Simulation summary

According to r2SCAN+rVV10, Rb2InTe2 (space group P21/c) has a bulk modulus B of 14 GPa.

According to DFT-r2SCAN, CdZn3S4 (space group P-43m) has a density ρ of 4.33 g/cm3, an E_hull (compound itself excluded from the hull) of 18 meV per atom and a crystal binding energy relative to isolated atoms of 3.08 eV per atom.

At the the Bethe-Salpeter equation (on r2SCAN's bands) level, 2H-LiNbS2 (space group P6_3/mmc) shows a BSE binding energy of the lowest singlet exciton of 0.119 eV, a singlet–triplet exchange splitting of the lowest exciton of 31.4 meV, a lowest bright exciton oscillator strength for optimally polarised light of 0.4 per nm³, a total oscillator strength density of the lowest-lying bright exciton of 0.28 per nm³, an energy of the first non-dark singlet exciton relative to the lowest singlet of 23 meV and an energy separation from S1 to the first bright excitonic state of 23 meV.

According to r2SCAN+U, Mn5VO8 (space group C2/m) has a calculated minimum direct energy gap of 1.41 eV.

According to Boltzmann equation in r2SCAN, with K's mass set to 7, K2SiN2 (space group Ibam) (temperature: 300, mass of: K, mass: 7.0) has a r2SCAN Boltzmann-transport lattice thermal conductivity κ_lat at room temperature, averaged over x, y and z, with the mass of one element artificially changed of 7.35 W m-1 K-1, a maximum directional κL at room temperature from the r2SCAN phonon Boltzmann transport equation with one element's mass modified of 17.07 W m-1 K-1, a lattice thermal conductivity along the least conductive direction at room temperature (BTE, r2SCAN, one element's atomic mass modified) of 2.46 W m-1 K-1, a lattice thermal conductivity anisotropy κ_max/κ_min at room temperature with one element's mass changed (BTE, r2SCAN) of 6.94, a direction-averaged κL at room temperature without isotope scattering (r2SCAN phonon BTE, modified atomic mass for one element) of 7.38 W m-1 K-1 and a mean relative phonon linewidth at room temperature (BTE, r2SCAN, one element's mass changed) of 3.19 %.

At the DFT-HSE06 level, Be2Si2AsP3 (space group C2) shows a calculated minimum direct energy gap of 1.77 eV.

According to DFT-r2SCAN, beta-niobium(V) oxynitride has a κL along a at room temperature (BTE, r2SCAN) of 19.34 W m-1 K-1, a lattice contribution to the thermal conductivity along b at room temperature (Boltzmann transport, r2SCAN meta-GGA) of 20.46 W m-1 K-1, a κph ∥ c (300 K, BTE, r2SCAN) of 19.15 W m-1 K-1, a r2SCAN BTE mean free path Λ50 at 50% thermal conductivity accumulation at room temperature of 51.8 nm, a κL (avg., isotopically pure, 300 K, r2SCAN-BTE) of 19.71 W m-1 K-1 and a r2SCAN BTE 4ph share of heat-carrying phonon scattering at room temperature of 2.4 %.

According to HSEsol, In5SnSb3Te (space group P1) has an average volume per atom of 34.4 Å³/atom.

According to r2SCAN+rVV10, AgSn2Se3 (silver tin selenide) (space group Immm) has a density ρ of 6.71 g/cm3, an E_hull (compound itself excluded from the hull) of 23 meV per atom, a crystal binding energy relative to isolated atoms of 3.41 eV per atom and a D(EF) of 0.34 per eV per atom.

At the r2SCAN+U level, Ti2VO4 (titanium vanadium oxide) (space group C2/m) (temperature: 300) (remark: without scattering by spins) shows a largest eigenvalue of κ_lat (r2SCAN+U, phonon BTE, T = 300 K) of 22.11 W m-1 K-1, a r2SCAN+U BTE mean phonon thermal conductivity at room temperature neglecting phonon-isotope scattering of 19.20 W m-1 K-1, a BTE-calculated LTC along the a axis at room temperature using r2SCAN+U of 13.93 W m-1 K-1, a lattice contribution to the thermal conductivity along b at room temperature (Peierls–Boltzmann equation, r2SCAN with a Hubbard U correction) of 20.89 W m-1 K-1 and a c-axis lattice thermal conductivity at room temperature from the Boltzmann transport equation with r2SCAN+U of 21.69 W m-1 K-1.

According to DFT-r2SCAN, Nb4NiGe (niobium nickel germanide) (space group P4/mcc) has a ρ(300 K) for 8 nm × 8 nm wire (r2SCAN, SOC-corrected where applicable) of 82.9 uOhm cm, a r2SCAN Drude scattering time τ of electrons at room temperature, including any SOC correction of 6.3 fs, a r2SCAN Ziman electron-phonon resistivity at 77 K, SOC-corrected where applicable of 17.64 uOhm cm, an ωp (r2SCAN + SOC correction, if any) of 2.55 eV, a temperature coefficient of the phonon-limited resistivity at room temperature (r2SCAN, with any spin-orbit correction) of 0.365 % per K and a maximum-to-minimum directional resistivity ratio from r2SCAN with any spin-orbit coupling correction of 2.37.

At the DFT-r2SCAN level, LiMgH3 (lithium magnesium hydride) (space group R3c) shows a maximum IR mode intensity of 2188 km/mol per formula unit, a ΣI_IR/V (all modes) of 183.66 km/mol per Å³, a strongest IR peak intensity normalized to the sum of all IR intensities of 25 % and a maximum phonon frequency ω_max at the Gamma point (no NAC) of 1430 cm-1.